Computed values

Within PBEsol, Si: the Si(001) surface with 2 Cl and 1 Si added, structure ee4ff9 is found to have an energy referenced to the starting point of -0.48 eV.